Calculated properties

Formula  System  Functional  Remark  Result
(001)-oriented SrTiO₃/CaTiO₃ perovskite superlattice  1 and 3 cation planes in turn, stress-free, space group Pmc21, pseudocubic axes a ≤ b, single domain at 0 K and fixed strain  r²SCAN+rVV10 with PBEsol's Born charges and ε∞  this method missed its lab check; functionals disagree over twofold along one direction; omits the quantum motion that keeps real SrTiO3 non-polar  average static dielectric constant 242; out-of-plane static dielectric constant 337; static dielectric constant ε0 in the a direction 194; static permittivity in the b direction 194; static permittivity parallel to the c axis 337
anatase TiO₂ with 3 B_Ti + 1 B_i per 16 f.u.  lowest-energy arrangement identified, zero stress, space group P1, ideal anatase setting with a ≤ b, monodomain, clamped (constant-strain) response at 0 K  r²SCAN+rVV10 with PBEsol's Born charges and ε∞  this method missed its lab check  average static dielectric constant 27.4; static dielectric constant ε0 in the a direction 33.8; static permittivity in the b direction 27.3; static permittivity parallel to the c axis 21.0